ZrSiC2 (space group P3m1) (P3m1 order with 38% unlike pairs) was studied in PW91, where its calculated E_g equals 0.4 eV.

In the lab, Mg0.5Zn0.5O (alloy) shows a band gap of 4.5 eV (film, metastable solid solution). MgZnO2 (space group Cm) (at 6 GPa) was studied in PBE0, where its calculated E_g equals 4.5 eV.

Mg3CdS4 (space group Pm-3m) was studied in HSE06@PBE, where its calculated E_g equals 1.4 eV.

ScLuO3 (space group C2/m) was studied in mBJ, where its calculated E_g equals 5.1 eV.